First-principles data

PET-OMat-S (machine-learned potential) predicts that SrAuAg2 (11-20) in R3m, rhombohedral (9.3 Å film) has an E_surf of 0.63 J/m^2.